Simulation summary

IrPtO₄ (Cmmm) by SevenNet-0 (machine-learned potential) (remark: without LO-TO splitting) => top zone-centre optical mode 707 cm-1
α-CoI₂ by r²SCAN+rVV10 (remark: not the ground state; without LO-TO splitting) => top zone-centre optical mode 157 cm-1
TaNb₂C₃ (Immm) by PET-MAD-S 1.6 (machine-learned potential) (remark: without LO-TO splitting) => top zone-centre optical mode 587 cm-1
TiWAs₂ (Imm2), (010) in-plane biaxial strain of +1%, no out-of-plane cell relaxation by PBEsol (remark: without LO-TO splitting) => top zone-centre optical mode 327 cm-1